Relaxed structures from a DFT study of an O vacancy near the interface of amorphous La2O3 on amorphous HfO2

They can include metastable forms and reference structures, such as a clean host or a free molecule. Learned potentials proposed many of the starting structures, and made any amorphous part.

A periodic cell (Hf40La36O133), relaxed in HSE06:
209
Lattice="11 0 0 0 11 0 0 0 24.8596" pbc="T T T"
La 1.98 9.168 0.112
La 1.2 4.664 0.3
O 4.435 6.15 0.3
O 8.287 2.17 0.369
Hf 9.677 7.117 0.353
O 0.587 7.384 0.874
La 7.59 10.532 0.906
O 0.732 10.838 0.885
La 4.39 1.935 1.098
O 0.316 3.011 1.496
La 7.611 4.355 1.462
O 8.856 8.513 1.454
O 5.91 8.581 1.573
O 9.522 5.622 1.718
O 2.895 8.553 2.062
O 6.028 0.6 2.268
O 3.743 3.774 2.366
La 4.031 5.966 2.821
La 0.777 0.793 2.975
O 6.38 5.71 3.037
O 3.269 0.818 3.144
La 4.572 9.772 3.22
La 0.792 7.964 3.32
O 9.52 0.191 3.439
La 7.705 7.701 3.418
O 8.169 3.494 3.541
La 10.633 4.271 3.687
O 1.588 5.882 3.754
La 7.594 1.264 3.993
O 1.01 2.588 4.528
La 3.492 2.751 4.531
O 9.738 7.864 4.467
O 6.586 9.368 4.493
O 1.094 10.006 4.462
O 4.278 4.948 5.001
O 3.851 8.245 5.017
La 6.587 4.545 5.232
O 5.803 2.296 5.255
La 9.88 10.076 5.682
O 7.324 6.665 5.797
O 10.083 4.388 5.859
O 8.438 0.876 6.167
La 2.651 10.445 6.198
La 2.593 6.394 6.289
O 0.675 7.63 6.537
La 5.68 8.249 6.526
La 9.601 6.57 6.625
O 2.858 1.949 6.724
La 0.551 2.643 6.9
O 5.07 10.488 7.086
O 0.588 10.868 7.155
La 6.564 1.259 7.385
O 1.702 4.552 7.639
O 9.122 8.824 7.663
O 3.035 8.736 7.832
O 4.318 5.878 7.853
O 6.456 3.535 7.999
La 3.909 3.527 8.267
La 0.645 8.864 8.538
O 9.609 5.944 8.907
O 5.892 8.2 9.059
O 0.532 2.39 9.323
La 4.331 10.029 9.308
O 7.419 0.304 9.503
O 4.414 1.401 9.56
La 7.723 4.799 9.592
La 8.02 9.027 9.678
La 0.565 4.939 9.893
La 3.923 6.68 9.898
O 1.682 7.147 10.03
O 2.096 10.314 10.047
La 9.714 1.037 10.189
O 2.91 4.177 10.332
O 10.234 9.674 10.359
O 9.166 3.391 10.557
La 2.134 1.431 10.723
O 5.883 4.078 11.159
La 6.094 1.763 11.299
O 7.873 5.911 11.779
La 1.227 8.902 11.796
O 8.343 1.201 12.116
O 0.077 1.343 12.206
O 4.467 6.011 12.265
O 7.706 9.536 12.31
O 3.824 1.742 12.378
O 0.92 4.666 12.388
O 10.769 7.125 12.376
La 3.175 4.022 12.69
Hf 6.37 5.147 12.827
La 9.598 3.248 12.879
La 8.662 7.665 13.124
O 2.006 10.719 13.24
O 7.202 3.318 13.374
Hf 4.263 7.7 13.412
O 2.264 7.449 13.502
O 6.038 0.763 13.566
Hf 8.044 10.985 13.604
O 6.245 7.182 13.717
Hf 0.739 6.163 13.794
Hf 3.867 0.328 13.92
Hf 0.386 0.588 14.136
O 9.871 9.876 14.122
O 5.169 4.361 14.441
O 9.554 1.505 14.534
O 4.422 9.434 14.49
O 1.306 2.271 14.626
O 10.589 4.574 14.712
Hf 6.276 2.433 14.95
O 2.382 5.025 14.862
O 7.906 5.827 14.87
O 10.327 7.244 15.04
O 4.222 1.896 15.079
O 4.455 7.054 15.494
O 7.664 8.942 15.462
O 7.472 0.74 15.664
Hf 6.576 7.108 15.784
O 2.727 10.846 15.941
Hf 1.122 3.704 15.953
O 8.055 3.273 16.073
Hf 4.118 4.872 16.112
Hf 9.731 8.945 16.067
O 10.977 0.002 16.188
Hf 9.418 5.466 16.161
Hf 3.954 9.109 16.47
O 5.129 10.99 16.579
Hf 9.263 1.445 16.666
O 2.908 3.406 16.836
O 5.443 3.026 16.852
O 0.412 5.648 16.897
O 8.707 7.196 17.071
Hf 6.846 10.231 17.058
Hf 3.768 1.502 17.158
O 10.688 2.887 17.158
O 5.93 5.558 17.202
O 2.226 8.357 17.211
O 5.769 8.424 17.251
O 8.836 10.437 17.441
O 3.348 6.014 17.638
Hf 1.443 10.339 17.567
O 10.847 8.941 17.75
Hf 7.108 3.647 17.856
O 8.748 4.881 18.037
O 1.853 1.362 18.053
O 7.898 1.803 18.212
Hf 1.441 6.588 18.311
O 3.471 10.283 18.308
O 1.433 4.491 19.01
Hf 4.837 6.237 18.97
O 6.262 10.291 19.012
O 10.117 1.039 19.134
O 4.626 1.674 19.145
Hf 0.577 2.615 19.164
Hf 8.889 6.509 19.198
O 8.48 8.492 19.251
Hf 9.855 9.999 19.342
O 6.85 6.503 19.633
O 0.926 10.293 19.587
O 10.858 6.935 19.653
O 4.458 4.546 19.841
O 7.034 3.412 19.862
Hf 4.483 10.782 19.954
O 2.719 6.625 20.089
O 4.786 7.913 20.105
Hf 6.684 8.604 20.168
O 9.945 3.286 20.316
Hf 8.446 1.846 20.355
O 1.721 2.599 20.846
Hf 5.269 2.831 20.788
Hf 2.437 4.66 20.826
O 8.498 10.744 20.808
O 3.166 9.636 21.176
O 9.071 5.847 21.298
O 10.351 9.096 21.261
O 5.743 9.937 21.42
O 0.652 5.193 21.515
Hf 1.237 9.927 21.488
O 6.717 1.675 21.641
O 4.133 1.044 21.663
O 7.574 7.93 21.819
Hf 10.826 7.005 21.944
Hf 3.617 7.632 21.857
O 3.738 3.487 22.026
Hf 10.114 4.023 22.274
O 6.125 4.225 22.317
O 9.095 2.183 22.418
O 1.547 8.103 22.438
Hf 7.364 5.93 22.515
Hf 8.584 9.55 22.547
O 3.003 5.825 22.588
O 1.1 0.425 22.697
O 5.389 6.67 22.704
Hf 2.49 1.999 22.816
Hf 5.003 10.697 23.133
O 0.646 3.108 23.373
O 8.402 4.38 23.427
O 9.718 8.066 23.381
Hf 7.265 2.556 23.497
Hf 4.516 4.755 23.62
O 10.618 5.73 23.671
O 4.115 8.805 23.662
O 6.701 9.425 23.843
O 9.08 10.721 23.983
O 3.38 0.573 24.135
O 6.067 0.972 24.205
O 3.079 3.377 24.372
O 7.429 6.609 24.461
La 10.481 1.418 24.576
Hf 5.694 7.732 24.656
O 5.865 3.617 24.782

A periodic cell (Hf40La36O133, charge -1, net moment 1 μB), relaxed in HSE06:
209
Lattice="11 0 0 0 11 0 0 0 24.8596" pbc="T T T"
La 1.975 9.151 0.127
La 1.201 4.652 0.313
O 4.427 6.142 0.303
O 8.281 2.162 0.374
Hf 9.668 7.107 0.367
O 0.575 7.381 0.896
La 7.584 10.524 0.915
O 0.72 10.822 0.885
La 4.38 1.923 1.094
O 0.311 2.996 1.496
La 7.598 4.345 1.482
O 8.833 8.498 1.461
O 5.892 8.574 1.584
O 9.518 5.598 1.718
O 2.889 8.536 2.074
O 6.023 0.595 2.269
O 3.71 3.771 2.347
La 4.025 5.951 2.82
La 0.768 0.777 2.978
O 6.364 5.699 3.039
O 3.262 0.817 3.098
La 4.558 9.765 3.237
O 9.51 0.183 3.44
La 7.674 7.696 3.439
La 0.79 7.961 3.351
O 8.162 3.486 3.562
La 10.621 4.258 3.696
O 1.575 5.869 3.759
La 7.581 1.254 4.002
O 1 2.574 4.522
La 3.478 2.73 4.517
O 9.719 7.866 4.463
O 6.555 9.36 4.495
O 1.105 10.01 4.47
O 4.263 4.916 4.988
O 3.82 8.24 5.029
O 5.776 2.268 5.246
La 6.561 4.524 5.287
La 9.874 10.073 5.697
O 7.31 6.654 5.801
O 10.097 4.387 5.869
O 8.404 0.852 6.169
La 2.572 6.381 6.271
La 2.654 10.403 6.25
O 0.662 7.652 6.499
La 9.587 6.573 6.616
La 5.636 8.205 6.584
O 2.86 1.939 6.711
La 0.566 2.623 6.9
O 5.049 10.452 7.116
O 0.572 10.869 7.161
La 6.524 1.235 7.393
O 1.723 4.539 7.614
O 9.114 8.817 7.657
O 4.353 5.915 7.768
O 6.471 3.56 7.915
O 3.034 8.68 7.864
La 3.91 3.541 8.243
La 0.63 8.834 8.545
O 9.593 5.963 8.892
O 5.902 8.186 9.083
O 0.565 2.376 9.311
La 4.345 10.003 9.403
O 7.429 0.316 9.494
O 4.42 1.438 9.509
La 7.729 4.794 9.582
La 8.026 9.035 9.687
La 0.53 4.915 9.894
La 3.868 6.653 9.861
O 1.61 7.102 9.988
O 2.077 10.317 10.021
La 9.749 1.041 10.188
O 2.903 4.215 10.304
O 10.228 9.685 10.338
O 9.249 3.443 10.537
La 2.183 1.431 10.717
O 5.914 4.09 11.118
La 6.086 1.722 11.277
O 7.887 5.934 11.768
La 1.274 8.896 11.775
O 8.376 1.237 12.094
O 0.1 1.349 12.208
O 4.486 6.029 12.229
O 7.738 9.564 12.307
O 3.821 1.878 12.379
O 0.894 4.695 12.387
O 10.777 7.167 12.393
La 3.167 4.086 12.671
Hf 6.373 5.157 12.787
La 9.622 3.268 12.876
La 8.668 7.689 13.136
O 2.033 10.744 13.223
Hf 4.279 7.771 13.316
O 7.229 3.36 13.369
O 6.1 0.811 13.546
O 2.286 7.462 13.498
Hf 8.078 0.025 13.592
O 6.243 7.205 13.684
Hf 3.928 0.321 13.778
Hf 0.745 6.194 13.803
Hf 0.408 0.592 14.134
O 9.878 9.888 14.139
O 5.166 4.364 14.422
O 9.561 1.508 14.527
O 4.432 9.445 14.492
O 1.282 2.287 14.638
O 10.587 4.598 14.719
Hf 6.283 2.451 14.929
O 2.368 5.045 14.864
O 7.906 5.863 14.892
O 4.263 1.835 15.057
O 10.341 7.262 15.053
O 4.446 7.041 15.46
O 7.672 8.92 15.485
O 7.476 0.727 15.668
Hf 6.531 7.115 15.753
Hf 1.116 3.721 15.96
O 2.71 10.829 15.985
O 8.056 3.264 16.067
Hf 4.112 4.894 16.085
Hf 9.742 8.96 16.085
O 10.972 0.009 16.199
Hf 9.423 5.496 16.168
Hf 3.937 9.114 16.457
O 5.125 10.971 16.624
Hf 9.262 1.441 16.66
O 5.446 3.022 16.84
O 2.917 3.404 16.8
O 0.416 5.651 16.912
Hf 3.77 1.497 17.117
O 8.781 7.217 17.117
Hf 6.846 10.213 17.054
O 10.69 2.882 17.167
O 5.926 5.561 17.189
O 2.212 8.345 17.211
O 5.752 8.41 17.244
O 8.833 10.438 17.461
O 3.348 6.014 17.639
Hf 1.447 10.345 17.587
Hf 7.107 3.643 17.844
O 10.853 8.959 17.776
O 8.74 4.885 18.031
O 1.865 1.368 18.065
O 7.912 1.81 18.218
Hf 1.448 6.602 18.313
O 3.46 10.241 18.343
O 1.442 4.482 19.011
Hf 4.846 6.237 18.958
O 6.27 10.274 19.018
O 4.63 1.668 19.141
O 10.121 1.042 19.154
Hf 0.581 2.612 19.165
Hf 8.9 6.514 19.193
O 8.488 8.495 19.284
Hf 9.858 10.005 19.361
O 6.856 6.506 19.624
O 0.929 10.305 19.615
O 10.866 6.936 19.667
O 4.461 4.552 19.841
O 7.03 3.416 19.856
Hf 4.488 10.78 19.948
O 2.711 6.628 20.095
O 4.788 7.899 20.116
Hf 6.684 8.596 20.178
O 9.944 3.292 20.323
Hf 8.448 1.853 20.354
Hf 5.269 2.828 20.777
Hf 2.438 4.66 20.823
O 8.504 10.752 20.827
O 1.718 2.6 20.855
O 3.175 9.636 21.201
O 9.074 5.846 21.312
O 10.354 9.095 21.28
O 5.747 9.933 21.427
O 0.654 5.19 21.522
Hf 1.243 9.925 21.506
O 6.719 1.682 21.638
O 4.133 1.043 21.665
O 7.569 7.925 21.835
Hf 3.618 7.626 21.862
O 3.742 3.487 22.021
Hf 10.826 7.001 21.954
Hf 10.116 4.022 22.282
O 6.129 4.224 22.321
O 9.095 2.183 22.426
Hf 7.367 5.926 22.526
O 1.548 8.096 22.453
O 3.004 5.82 22.592
Hf 8.583 9.545 22.554
O 1.095 0.429 22.705
O 5.389 6.665 22.713
Hf 2.491 1.999 22.813
Hf 4.994 10.688 23.133
O 0.644 3.106 23.382
O 8.405 4.377 23.437
O 9.714 8.057 23.394
Hf 7.263 2.554 23.5
Hf 4.516 4.751 23.618
O 10.625 5.726 23.682
O 4.112 8.796 23.674
O 6.694 9.418 23.855
O 9.075 10.713 23.993
O 3.373 0.566 24.135
O 6.062 0.967 24.198
O 3.078 3.37 24.366
O 7.423 6.6 24.473
La 10.477 1.413 24.578
Hf 5.69 7.726 24.666
O 5.863 3.613 24.785

A periodic cell (Hf40La36O133, charge -2), relaxed in HSE06:
209
Lattice="11 0 0 0 11 0 0 0 24.8596" pbc="T T T"
La 1.969 9.137 0.138
La 1.201 4.649 0.325
O 4.423 6.139 0.306
O 8.278 2.159 0.375
Hf 9.66 7.099 0.378
O 0.564 7.377 0.911
La 7.577 10.521 0.921
O 0.712 10.813 0.883
La 4.375 1.916 1.092
O 0.31 2.988 1.497
La 7.588 4.333 1.503
O 8.818 8.491 1.464
O 5.88 8.57 1.589
O 9.512 5.581 1.717
O 2.884 8.524 2.076
O 6.019 0.598 2.264
O 3.699 3.765 2.338
La 4.021 5.945 2.826
La 0.768 0.76 2.98
O 6.355 5.691 3.039
O 3.261 0.812 3.072
La 4.552 9.757 3.248
O 9.512 0.183 3.448
La 0.793 7.95 3.376
La 7.655 7.694 3.453
O 8.154 3.472 3.58
La 10.617 4.241 3.7
O 1.565 5.846 3.744
La 7.567 1.23 4.019
O 1.002 2.558 4.518
La 3.474 2.714 4.51
O 9.71 7.865 4.456
O 6.559 9.382 4.473
O 1.125 10.004 4.469
O 4.254 4.887 4.977
O 3.825 8.199 5.007
O 5.759 2.244 5.247
La 6.542 4.507 5.32
La 9.875 10.068 5.705
O 7.309 6.643 5.796
O 10.121 4.379 5.876
O 8.38 0.826 6.181
La 2.57 6.373 6.266
La 2.666 10.384 6.282
O 0.653 7.653 6.463
La 9.581 6.568 6.608
La 5.607 8.153 6.632
O 2.875 1.932 6.715
La 0.583 2.608 6.902
O 5.042 10.412 7.126
O 0.572 10.866 7.153
La 6.492 1.203 7.41
O 1.762 4.526 7.608
O 9.121 8.801 7.645
O 4.404 5.962 7.688
O 3.027 8.641 7.843
O 6.475 3.568 7.871
La 3.927 3.552 8.234
La 0.632 8.803 8.54
O 9.58 5.965 8.879
O 5.926 8.154 9.101
O 0.559 2.358 9.288
O 7.434 0.303 9.495
O 4.445 1.444 9.476
La 4.36 9.949 9.47
La 7.729 4.787 9.58
La 8.042 9.025 9.686
La 0.51 4.886 9.896
La 3.844 6.588 9.86
O 1.579 7.042 9.935
O 2.073 10.315 9.973
La 9.77 1.035 10.195
O 2.87 4.146 10.313
O 10.231 9.688 10.31
O 9.286 3.47 10.535
La 2.234 1.438 10.678
O 5.915 4.104 11.084
La 6.081 1.694 11.268
La 1.33 8.9 11.742
O 7.891 5.941 11.765
O 8.393 1.259 12.086
O 0.116 1.36 12.208
O 4.474 6.017 12.222
O 7.757 9.581 12.303
O 3.811 1.918 12.378
O 0.878 4.73 12.39
O 10.787 7.213 12.398
La 3.15 4.096 12.682
Hf 6.355 5.169 12.761
La 9.621 3.289 12.877
La 8.673 7.704 13.14
Hf 4.288 7.854 13.197
O 2.038 10.742 13.237
O 7.229 3.386 13.358
O 6.131 0.834 13.538
O 2.306 7.493 13.481
Hf 8.088 0.049 13.587
O 6.233 7.23 13.646
Hf 3.942 0.307 13.709
Hf 0.758 6.234 13.8
Hf 0.412 0.599 14.122
O 9.869 9.905 14.158
O 5.167 4.369 14.422
O 9.56 1.521 14.523
O 4.428 9.449 14.499
O 1.268 2.303 14.639
O 10.586 4.628 14.722
Hf 6.279 2.462 14.916
O 2.354 5.069 14.866
O 7.901 5.898 14.908
O 4.284 1.816 15.045
O 10.351 7.284 15.059
O 4.436 7.026 15.446
O 7.673 8.912 15.5
O 7.475 0.721 15.674
Hf 6.487 7.129 15.718
Hf 1.106 3.737 15.957
O 2.703 10.831 16.022
O 8.053 3.261 16.06
Hf 4.103 4.927 16.067
Hf 9.748 8.982 16.098
O 10.967 0.021 16.208
Hf 9.429 5.536 16.168
Hf 3.92 9.112 16.447
Hf 9.261 1.444 16.651
O 5.117 10.966 16.654
O 5.449 3.017 16.842
O 2.916 3.416 16.779
O 0.418 5.656 16.927
Hf 6.841 10.206 17.05
Hf 3.773 1.511 17.089
O 10.695 2.88 17.173
O 5.925 5.567 17.184
O 8.844 7.244 17.151
O 2.191 8.338 17.199
O 5.738 8.404 17.236
O 8.826 10.446 17.477
Hf 1.45 10.357 17.606
O 3.348 6.024 17.65
Hf 7.11 3.647 17.831
O 10.855 8.985 17.797
O 8.736 4.9 18.02
O 1.876 1.376 18.082
O 7.93 1.825 18.223
Hf 1.452 6.616 18.318
O 3.45 10.196 18.374
O 1.447 4.484 19.017
Hf 4.859 6.239 18.952
O 6.274 10.266 19.022
O 4.628 1.665 19.141
O 10.128 1.047 19.18
Hf 0.583 2.615 19.165
Hf 8.91 6.523 19.191
O 8.494 8.502 19.311
Hf 9.861 10.014 19.376
O 6.865 6.512 19.621
O 0.933 10.316 19.639
O 10.872 6.944 19.68
O 7.024 3.423 19.848
O 4.46 4.561 19.845
Hf 4.489 10.779 19.944
O 2.7 6.638 20.11
O 4.791 7.89 20.125
Hf 6.685 8.597 20.186
O 9.941 3.306 20.327
Hf 8.449 1.864 20.354
Hf 5.268 2.829 20.769
Hf 2.437 4.665 20.826
O 8.502 10.76 20.841
O 1.715 2.606 20.865
O 3.182 9.639 21.226
O 9.076 5.852 21.323
O 10.355 9.1 21.297
O 5.748 9.935 21.431
O 0.655 5.192 21.53
Hf 1.246 9.927 21.523
O 6.721 1.693 21.635
O 4.131 1.045 21.667
O 7.564 7.926 21.848
Hf 3.616 7.623 21.866
O 3.744 3.49 22.02
Hf 10.825 7.003 21.962
Hf 10.117 4.025 22.288
O 6.131 4.227 22.324
O 9.097 2.186 22.431
Hf 7.368 5.926 22.532
O 1.547 8.096 22.467
O 3.002 5.819 22.601
Hf 8.582 9.546 22.561
O 1.09 0.437 22.711
O 5.387 6.663 22.718
Hf 2.491 2.003 22.812
Hf 4.984 10.683 23.133
O 0.642 3.108 23.39
O 8.405 4.378 23.441
O 9.709 8.053 23.405
Hf 7.261 2.555 23.501
Hf 4.517 4.75 23.619
O 10.628 5.725 23.691
O 4.108 8.791 23.684
O 6.688 9.416 23.863
O 9.072 10.71 24.002
O 3.367 0.564 24.135
O 6.058 0.965 24.191
O 3.077 3.37 24.364
O 7.419 6.597 24.479
La 10.475 1.412 24.581
Hf 5.685 7.723 24.672
O 5.863 3.612 24.787

A periodic cell (Hf40La36O134), relaxed in r2SCAN:
210
Lattice="11 0 0 0 11 0 0 0 24.8596" pbc="T T T"
La 1.964 9.284 0.032
O 8.247 2.215 0.338
O 4.428 6.205 0.285
Hf 9.618 7.182 0.275
La 1.139 4.832 0.41
O 0.53 7.517 0.758
La 7.6 10.626 0.907
O 0.686 10.891 0.894
La 4.439 1.974 1.122
La 7.519 4.406 1.373
O 8.861 8.596 1.413
O 0.244 3.032 1.515
O 9.483 5.67 1.632
O 5.899 8.638 1.556
O 2.89 8.617 2.012
O 6.051 0.635 2.343
O 4.342 3.73 2.548
La 4.009 6.05 2.748
O 1.531 5.652 2.865
O 6.396 5.859 2.937
La 0.77 0.785 2.996
O 3.26 0.879 3.177
La 0.801 7.912 3.168
La 4.567 9.798 3.226
La 7.753 7.765 3.344
O 9.459 0.229 3.47
O 8.054 3.479 3.46
La 10.515 4.249 3.568
La 7.552 1.238 4.137
O 9.819 7.708 4.38
O 1.101 9.931 4.398
O 0.976 2.656 4.473
O 6.774 9.537 4.511
La 3.435 2.809 4.575
La 6.482 4.62 4.975
O 4.091 5.111 4.969
O 3.997 8.243 4.97
O 5.785 2.453 5.653
O 7.354 6.593 5.664
La 9.86 9.988 5.665
O 9.96 4.325 5.825
La 2.685 10.345 6.204
O 8.625 0.931 6.295
La 2.817 6.472 6.544
O 0.718 7.559 6.544
La 6.018 8.36 6.53
O 2.69 1.779 6.628
La 9.615 6.506 6.591
La 0.353 2.548 6.817
O 5.086 10.437 7.108
O 0.572 10.665 7.125
O 8.578 8.753 7.364
La 6.669 1.114 7.543
O 1.65 4.462 7.612
O 3.141 8.54 7.824
O 4.459 5.439 8
La 3.611 3.283 8.264
La 0.737 8.772 8.577
O 9.625 6.221 8.956
O 5.931 7.918 9.116
O 0.476 2.215 9.198
O 7.485 2.563 9.211
La 4.498 9.885 9.411
O 4.414 1.335 9.489
O 7.016 10.793 9.569
La 7.878 4.798 9.733
La 8.096 8.773 9.677
La 0.602 4.925 9.974
La 4.146 6.463 10.042
O 1.829 7.015 10.036
O 2.191 10.193 9.987
La 9.524 1.155 10.059
O 10.196 9.793 10.131
O 2.789 3.871 10.424
La 2.027 1.309 10.726
O 9.604 3.701 10.694
O 5.876 4.22 11.111
La 6.073 1.824 11.163
O 3.982 8.521 11.582
O 7.901 5.92 11.824
La 1.43 8.787 11.767
O 8.315 1.255 12.049
O 0.066 1.343 12.213
O 3.815 1.6 12.33
O 7.699 9.55 12.346
O 4.377 5.859 12.432
O 10.834 7.156 12.382
O 0.969 4.71 12.484
La 3.108 3.848 12.837
La 9.675 3.294 12.944
Hf 6.36 5.155 12.869
La 8.691 7.693 13.14
O 2.035 10.712 13.194
O 7.194 3.326 13.348
Hf 4.261 7.688 13.367
Hf 8.036 0.042 13.567
O 6.024 0.777 13.587
O 2.249 7.534 13.643
O 6.251 7.196 13.695
Hf 0.763 6.208 13.869
Hf 3.886 0.371 13.978
Hf 0.404 0.57 14.102
O 9.875 9.906 14.124
O 4.428 9.444 14.429
O 9.564 1.506 14.53
O 5.231 4.385 14.517
O 1.299 2.308 14.614
O 10.607 4.602 14.759
Hf 6.276 2.465 14.939
O 2.389 5.053 14.918
O 7.903 5.838 14.866
O 4.166 2.017 15.031
O 10.313 7.273 15.053
O 4.474 7.069 15.51
O 7.65 8.969 15.461
O 7.483 0.793 15.658
Hf 6.58 7.133 15.783
O 2.708 10.881 15.885
Hf 1.126 3.719 15.994
O 8.073 3.341 16.062
Hf 4.125 4.91 16.14
Hf 9.717 8.972 16.058
O 10.975 0.038 16.19
Hf 9.386 5.444 16.183
Hf 3.956 9.112 16.414
O 5.115 0.041 16.463
Hf 9.272 1.464 16.65
O 5.449 3.014 16.863
O 2.917 3.443 16.881
O 0.396 5.691 16.908
Hf 6.829 10.285 17.032
O 8.67 7.197 17.066
Hf 3.761 1.539 17.157
O 10.662 2.931 17.165
O 5.931 5.581 17.231
O 2.228 8.39 17.184
O 5.758 8.47 17.247
O 8.826 10.468 17.427
Hf 1.442 10.366 17.535
O 3.334 6.06 17.649
O 10.847 8.948 17.736
Hf 7.098 3.669 17.859
O 1.835 1.401 18.021
O 8.744 4.891 18.075
O 7.891 1.828 18.197
Hf 1.419 6.65 18.299
O 3.485 10.343 18.251
O 1.413 4.527 19.005
Hf 4.825 6.272 18.977
O 6.237 10.365 18.977
O 10.107 1.074 19.133
O 4.592 1.721 19.131
Hf 0.566 2.651 19.171
Hf 8.868 6.549 19.19
O 8.456 8.537 19.215
Hf 9.846 10.035 19.317
O 0.93 10.336 19.55
O 6.832 6.531 19.666
O 10.839 6.988 19.65
O 4.422 4.58 19.848
O 7.007 3.433 19.861
Hf 4.456 10.826 19.936
O 2.693 6.674 20.09
O 4.76 7.979 20.064
Hf 6.664 8.662 20.135
Hf 8.429 1.883 20.336
O 9.93 3.329 20.305
O 1.706 2.628 20.846
Hf 5.229 2.865 20.791
Hf 2.407 4.703 20.826
O 8.457 10.785 20.766
O 3.142 9.687 21.148
O 10.33 9.161 21.226
O 9.047 5.894 21.276
O 5.726 9.99 21.397
O 0.623 5.243 21.493
Hf 1.212 9.989 21.464
O 6.682 1.692 21.635
O 4.104 1.095 21.651
Hf 3.593 7.682 21.828
O 7.541 7.989 21.79
Hf 10.804 7.064 21.914
O 3.697 3.527 22.052
Hf 10.098 4.075 22.268
O 6.086 4.281 22.263
O 9.074 2.226 22.397
O 1.521 8.165 22.419
Hf 7.324 5.978 22.455
Hf 8.538 9.621 22.518
O 2.966 5.885 22.58
O 1.081 0.462 22.709
O 5.355 6.732 22.671
Hf 2.446 2.068 22.856
Hf 4.984 10.761 23.109
O 9.672 8.129 23.323
O 0.634 3.164 23.354
O 8.362 4.429 23.402
Hf 7.243 2.596 23.453
Hf 4.472 4.808 23.605
O 10.579 5.796 23.644
O 4.107 8.871 23.632
O 6.695 9.485 23.821
O 9.074 10.778 23.955
O 3.35 0.619 24.125
O 6.047 1.013 24.215
O 7.408 6.673 24.415
O 3.05 3.47 24.451
La 10.459 1.498 24.578
Hf 5.684 7.805 24.624
O 5.839 3.655 24.701
